{"formula": "AlSb", "sg": "F-43m", "case": "Au on Al's site at the Al core of the 90° Shockley partial, Burgers vector 1/6⟨112⟩, line along ⟨110⟩, glide plane (111), core structure: glide set, with the double-period reconstruction, one defect per 17.5 Å of line", "xc": "r2SCAN", "shortest bond length of Au at the dislocation core in the 0 charge state [Å]": 2.51, "Löwdin atomic charge of Au at the dislocation core (defect charge state 0) [e]": 0.56, "lowest-energy site to core center distance (q = 0) [Å]": 3.1, "ΔV/V (Voronoi) of its most favorable site in the clean core (q = 0) [%]": 1.4}
{"formula": "an extra Au atom in hydrogenated amorphous silicon nitride (SiN:H) with 20% H", "case": "charge +2, mean over cells' lowest sites", "xc": "r2SCAN", "remark": "this method missed its lab check; the glass is a bond-switching model; an electronic state is unsure; charge or spin leaves the guest in some cells; the guest binds to a flaw of the glass in some cells", "distance from Au to its nearest neighbor [Å]": 2.13}